Compound, Symmetry, System, Functional, Remark, Result
a-In-Zn-O (cation ratio In:Zn = 1:1), -, "O atom (bonded to 1 In and 2 Zn; 3.49 Å from the defect) at interstitial H (charge -1; as H on metal; nearest metals Zn at 1.7 Å, In at 1.9 Å, Zn at 2.9 Å, Zn at 3.3 Å and Zn at 3.4 Å)", HSE06 on r2SCAN geometries, such values missed their lab check; a learned potential made the glass; usually not the lowest form at this charge; includes a lasting rearrangement of the glass, ¹⁷O quadrupole coupling C_Q (eQV_zz/h) 5.31 MHz
substitutional Ga on the Si site near the interface of Si3N4 on the polar faces of Al0.25Ga0.75N, -, "2.8 Å into the amorphous Si3N4 from interface 2, the N face, (000-1), of Al0.25Ga0.75N against Si3N4, at a site bonded to 4 N", HSE06, one site in one model; one charge is only metastable; the glass itself may hold the carrier; not converged with the cell's size; this method missed its lab check; includes rebonding, position of the vertical -3 → -2 level above the top of the valence band of Al0.25Ga0.75N 2.36 eV; Franck-Condon relaxation energy in charge state -2 after the vertical transition from -3 1.92 eV; configuration coordinate displacement ΔQ for the -2/-3 transition 7.8 amu^½ Å
zinc oxide, -, "(Ag(Zn)–N(O)) defect complex, charge +2, spin 1, about Cs symmetry, nucleus: O with 4 Zn at 1.90 to 2.01 Å, 2.86 Å from the atom with the most spin, mean of 2 alike", HSE06, -, ¹⁷O isotropic hyperfine coupling constant -4.38 MHz; anisotropic ¹⁷O hyperfine coupling constant b (A∥ = a + 2b) -1.65 MHz; e²qQ/h for ¹⁷O -1.53 MHz; quadrupole asymmetry parameter 0.77; atomic spin population (Voronoi partitioning) 0.020 electrons; Ns↑ − Ns↓ in the atom's PAW sphere 0.001 electrons
amorphous oxide with a metal composition of In:Ga:Zn = 4:1:1, -, "In atom (neighbours O at 2.11, 2.21, 2.22 and 2.23 Å; H at 1.80 Å; nearest metal In at 3.29 Å; 1.8 Å from the defect) at interstitial H (charge -1; as H on metal; nearest metals In at 1.8 Å, In at 3.1 Å, In at 3.4 Å, In at 3.5 Å and In at 3.5 Å)", LAK ΔSCF on r2SCAN geometries, "not checked against measurements; a learned potential made the glass; usually not the lowest form at this charge; without the cell's charged background, about 0.2 eV higher per unit of positive charge", In 3d BE shift vs. mean In BE of the defect-free film -0.29 eV
gallium nitride, -, "Ru(i) center, net charge +1, electron spin 1/2, roughly Cs local symmetry", PBEsol on HSE06 geometries, this charge is never the stable one, integrated spin density summed over all Ga sites 0.09 electrons; integrated spin density summed over all N sites 0.29 electrons; integrated spin density summed over all Ru sites 0.62 electrons
beta-Ga2O3, C2/m, "Li on Ga's site next to a vacancy of O, on the O site with 3 Ga neighbours at a mean 1.91 Å and the Ga site with 6 O neighbours at a mean 2.00 Å, net spin 1 μB at charge -1 and 0 μB at charge -2, in a metastable form at charge -2", DD-r2SCAN, one charge is never the lowest (negative U); the host also self-traps holes; such values missed their lab check, vertical emission energy for recombination of a valence band hole with the defect in charge state -2 2.32 eV
amorphous Al2O3 between Mo(110) electrodes with 6.2 more O per nm², -, O atom (bonded to 1 Al at 1.76 Å and 2 Mo at 2.06 to 2.10 Å; 3.6 Å from the defect's centre; 1.9 Å into the amorphous Al2O3 from the electrode's outer plane) at interstitial C (in the electrode's outer plane) in a stack, PBEsol ΔSCF on r2SCAN geometries, "atoms' shifts narrowly missed their lab check; one small model of the interface; the stack has a lower, rebuilt form; includes a wider rearrangement of the stack; the oxide's binding energies are probably too high", "O 1s BE (vs. EF, calibrated to one measured line) 530.48 eV"
gas-phase insertion MoH2(EtCp)2 + SiH2 → MoH(EtCp)2(SiH3), -, -, transition-state theory with Eckart tunneling on ωB97M-V//ωB97X-D3(BJ), "this method missed its lab check on rates; in ωB97M-V at 300 °C it's limited by collisions, so only an upper bound; overstated, as the saddle lies below the reactants; may be far slower at low pressure", log10(k∞/cm³ molecule⁻¹ s⁻¹) at 100 °C -9.4; log10(k∞/cm³ molecule⁻¹ s⁻¹) at 200 °C -9.3; log10(k∞/cm³ molecule⁻¹ s⁻¹) at 300 °C -9.3; log10(k∞/cm³ molecule⁻¹ s⁻¹) at 400 °C -9.5
alpha-alumina, -, "(La(Al)–V(O)) defect complex, N↑ − N↓ equivalent to 0 μB at q = +2 and 1 μB at q = +1, higher-lying local minimum at q = +2", DD-r2SCAN, such values missed their lab check, "reorganization energy in charge state +2, from the optimized geometry of charge state +1 1.52 eV; Huang–Rhys factor S for relaxation in charge state +2 from the geometry of charge state +1 30; effective vibrational quantum ħΩ at charge +2 along the generalized coordinate Q between charge states +2 and +1 42 meV; reorganization energy in charge state +1, from the optimized geometry of charge state +2 1.51 eV; Huang–Rhys factor S for relaxation in charge state +1 from the geometry of charge state +2 29; effective vibrational quantum ħΩ at charge +1 along the generalized coordinate Q between charge states +2 and +1 43 meV"
two parallel WSi2N4 layers sliding from AbBcBbA BcCaCcB to AbBcBbA CaAbAaC registry, -, "with -4% biaxial strain applied, stacking notation starts at the bottom, capitals mark anions", HSE06-D3(BJ) on r2SCAN+rVV10 geometries, not checked against measurements, "electrostatic potential step change (top − bottom, in vacuum) -161.7 mV; switchable 2D polarization (half the absolute change in out-of-plane dipole moment per unit area) 0.716 pC/m"
aluminum nitride, -, "Ca(Al) center, charge 0, spin 1/2, about Cs symmetry, nucleus: Al with 4 N at 1.86 to 1.94 Å, 1.94 Å from the atom with the most spin", PBEsol on HSE06 geometries, the isotropic part lacks core polarization, a_iso(²⁷Al) -15.0 MHz; b(²⁷Al) = (A∥ − A_iso)/2 0.62 MHz
polar orthorhombic (Pca21) ZrO2 with Sc on 6.25% of the cation sites and Cl on 3.12% of the anion sites, -, "σ = 0, Zr30Sc2O62Cl2 SQS (one configuration), homogeneous P reversal through Pbcm, O anions traversing the metal planes", HSE06 on r2SCAN+rVV10 geometries, -, calculated energy gap (at the transition state) 5.3 eV
h-boron nitride, -, "(C(B)–C(N)) defect complex, at the measured lattice, charge +1, spin 1/2, about C2v symmetry, nucleus: B with 3 N at 1.43 to 1.48 Å, 3.78 Å from the atom with the most spin, mean of 2 alike", HSE06, in a test radical the isotropic part was over 25% off the all-electron value, principal ¹¹B hyperfine coupling constant of smallest magnitude -2.54 MHz; principal ¹¹B hyperfine coupling constant with the second-largest absolute value -3.93 MHz; ¹¹B principal hyperfine component Azz (largest in magnitude) -4.89 MHz; core contribution to A_iso(¹¹B) 0.66 MHz
"W/Ag(111) (single adatom, B step, triangular microfacet)", -, -, RPBE, "the same calculation in r2SCAN+rVV10 missed its lab check on barriers; the adatom is metastable, as it's lower once it enters or rearranges the surface; it may sink or react before it hops", "hopping activation energy on the upper side of the step, on the terrace 0.017 eV; Ed for hopping along the lower side of the step edge 0.205 eV; Ea for step descent by hopping (initial state at the upper step edge) 0.441 eV; EES (hopping), descent saddle relative to terrace saddle 0.382 eV; step-edge exchange barrier for downward transport, referenced to the adatom at the upper edge 0.002 eV; ESB for descent by exchange (descent transition state relative to terrace transition state) -0.057 eV"
pentatitanium trisilicide, No. 193, "Rh(Si) center, element-rich limits at μi = μi(pure element) or where a vacancy formation energy reaches zero, other compounds neglected", RPBE on r2SCAN geometries, not checked against measurements, dissolution energy of Rh from bulk Rh (Ti-rich) -0.89 eV; dissolution energy of Rh from bulk Rh (Si-rich) 1.11 eV
ditantalum nitride, No. 162, "vacancy-mediated migration of iron, on the Ta sublattice, in a pair with one Ta vacancy", r²SCAN, not checked against measurements; activation energies built on it missed their lab check, "migration barrier within the (001) plane 3.20 eV; Em (3D), upper bound 3.60 eV; E_saddle,max (solute hops) − E_min (solute–vacancy pair) 1.70 eV"
near-interface O vacancy in a-SiO2/β-Ga2O3(-201), -, "3.0 Å into the β-Ga2O3 from interface 2, at a site bonded to 4 Ga, Fermi level at the VBM of β-Ga2O3, against O2 molecules", r²SCAN, one site in one model; not checked against measurements, defect formation energy in charge state +1 3.30 eV; defect formation energy in charge state 0 5.14 eV; defect formation energy in charge state -1 8.53 eV
SiO2/GaN(1-100) interface with a nearby nitrogen vacancy, -, "in the GaN, 0.5 Å away from interface 1, site bonded to 3 gallium and 1 silicon atoms", TASK, one site in one model; one charge is only metastable; the same calculation in HSE06 missed its lab check, (-1/-2) charge transition level above the VBM of GaN 3.77 eV; (-2/-3) charge transition level above the VBM of GaN 4.37 eV
C, Fd-3m, "interstitial Zn, charge -1, 1 unpaired electron", HSE06 (partly with r2SCAN force constants) + T-matrix, "not checked against measurements; leaves out scattering by the defect's spin or reorientation; from a small supercell, whose images affect the defect strongly", lowest phonon scattering resonance frequency (sharp or broad) from phase-shift analysis 7.0 THz
neutral Lu atom interacting with a neutral Hg atom in vacuum, -, "lowest electronic state found, relative to the separated-atom limit", scalar-relativistic LDA, not checked against measurements, interaction energy at a separation of 1 Å 303.9 eV; interaction energy at a separation of 1.1 Å 190.6 eV; interaction energy at a separation of 1.2 Å 122.0 eV; interaction energy at a separation of 1.3 Å 79.35 eV; interaction energy at a separation of 1.4 Å 52.20 eV; interaction energy at a separation of 1.5 Å 34.64 eV
the gas-phase ligand exchange SiH2I2 + SiCl(CH3)3 → SiHClI2 + SiH(CH3)3, -, -, PBE0-D3(BJ)//ωB97X-D3(BJ), not checked against measurements, heat of reaction ΔH at 298 K 26.4 kJ mol⁻¹
polar o-phase (Pca21) Hf0.5Zr0.5O2 (001) film with 6 layers of metal ions and vacuum on both sides, -, "polarization parallel to c, Hf and Zr on alternate planes, 1×2 cell, 2 × (OH⁻ added at the polarization's positive face, H⁺ added at its negative face), 1 Zn substituting Hf and 1 O vacancy per 53 Å² cell, dopants in the outermost cation layer at the polarization's positive face", r2SCAN on r2SCAN+rVV10 geometries, not checked against measurements; the doped film is only metastable; sensitive to the arrangement of H, Δ[E_vac(+P face) − E_vac(−P face)] on doping 0.05 eV
product complex of the gas-phase silylation ScCp2Cl + SiH4 → Sc(SiH3)CpCl + CpH, -, S = 0, PW6B95-D3(BJ)//ωB97X-D3(BJ), not checked against measurements, relative enthalpy ΔH at 298 K (isolated reactants taken as zero) 119.4 kJ mol⁻¹
CH3C(CH2)NCCHN adsorbed on Co/Si-terminated CoSi2(110), -, -, rev-vdW-DF2, this method missed its lab check, "formation energy referenced to gas-phase CH4, NH3 and H2 5.45 eV"